Calculated properties

Q: What does r2SCAN+rVV10 give for the (101) surface of Ti2Rh4Ni2B (I4/mmm) (13.2 Å film)?
A: The electronic density of states near the Fermi level (within about 0.2 eV) is 0.828 states/eV per atom.